DFT results

| Formula | Symmetry | System | Theory | Remark | Energy of formation [eV per atom] |
|---|---|---|---|---|---|
| Pd4Au3Al | I4/mmm | - | DFT-PBEsol | - | -0.4 |
| MoPt5Cu4 | P4/mmm | - | vdW-DF-cx | doubtful: it includes the strain energy of another functional's geometry | -0.2 |
| InGaS3 | Cmc21 | - | DFT-r2SCAN | doubtful: it includes the strain energy of another functional's geometry | -0.8 |
| Cu2CrS4 | P-42m | - | rVV10 | - | -0.5 |
| Mg3Y3LuCo2 | Pm | - | OFR2 | doubtful: it includes the strain energy of another functional's geometry | -0.1 |
| barium nickel tetrafluoride | Cmc21 | - | DFT-r2SCAN | - | -3.3 |
| Mo2SSeTe2 | Cm | nanosheet, layer count 1 | rVV10 | - | -0.4 |
| LaLuW2O8 | C2 | - | DFT-r2SCAN | - | -2.9 |
| IrPt2S6 | C2/m | - | rev-vdW-DF2 | - | -0.5 |
| ordered Ta0.75Nb0.25Ru | I4/mmm | - | optPBE-vdW | - | -0.3 |
| NaScGe2O6 pyroxene | - | - | DFT-r2SCAN | - | -2.4 |
| ordered In0.4Ga0.6P | C2 | - | r2SCAN+rVV10 | - | -0.4 |
| caesium silver bismuth iodide | Fm-3m | - | MS2 | doubtful: it includes the strain energy of another functional's geometry | -1.0 |
| NbMo3S8 | Cm | - | HSE06+D3(BJ) | doubtful: it includes the strain energy of another functional's geometry | -1.1 |
| Ru3Ga | P63/mmc | - | PET-OMAD-S (machine-learned potential) | - | 0.0 |
| Sc8As3PSe4 | R-3m | - | DFT-r2SCAN | - | -1.8 |